Calculations on a V_Ge^{×} center (site 1 of 3) in Ge3Si3N8 (Cc, No. 9) (28-atom supercell) with PBEsol yield a net magnetic moment of the simulation cell (spin only) of 2 μ_B and a maximum local spin moment of 0.453 μ_B.
With LDA, we obtain for Sr2Ca2Mg (I4/mmm, No. 139) a density of electronic states g(E) within roughly 0.2 eV on either side of the Fermi level of 1.216 states/eV per atom.
Calculations on a B_Ge center (site 10 of 12) in SnGe3 (Cm, No. 8) (1/36 substitution) with optB88-vdW (remark: doubtful: it includes the strain energy of another functional's geometry) yield a substitution energy E_sub of 1.37 eV.
Calculations on Co substituting for Tl in Na2YTlBr6 (R3) (1 in 4) with r2SCAN+rVV10 yield a net magnetic moment of the simulation cell (spin only) of 2 μ_B and a maximum local spin moment of 1.936 μ_B.
With HSEsol, we obtain for a Hg3SSe2(010) slab (Cc, No. 9) (6.4 Å thick film) a calculated lowest direct bandgap of 1.374 eV.
Calculations on a V_Y^{×} center (15-fold site) in Y3AlN (Cmcm, No. 63) (30-atom cell, μ_i = μ_i(pure element)) with HSE06 (remark: doubtful: it includes the strain energy of another functional's geometry) yield an E_f of 2.86 eV.
Calculations on a ZrIrNiAl(110) slab (F-43m, No. 216) (8.8 Å thick film) with BEEF-vdW yield an electron work function of 4.23 eV.
With optB88-vdW, we obtain for a Si_Ge center in CaYAuGe (F-43m, No. 216) (1/8 substitution) (remark: doubtful: it includes the strain energy of another functional's geometry) a substitution energy E_sub of 0.46 eV.
Calculations on a neutral Co vacancy in Mn2CoAl3 (P4/mmm) (24-atom cell) with r2SCAN yield a mean outward displacement of first-shell atoms from the defect site of -0.041 Å and a maximum atomic displacement in the host lattice of 0.068 Å.
Calculations on RhPd4Ni4 (I4/mmm, No. 139) with PBEsol yield a volume per atom of 12.8 Å³ per atom.
Calculations on Cd substituting for In (site 2 of 3) in Ba2AgZn3In4 (C222) (1 in 12) with HSE06 yield a density of electronic states g(E) within roughly 0.4 eV on either side of the Fermi level of 0.469 states/eV per atom.
With PBEsol, we obtain for a Nb_V center in Ti2VMo5 (I4/mmm, No. 139) (1/4 substitution) a substitution energy E_sub of -0.08 eV.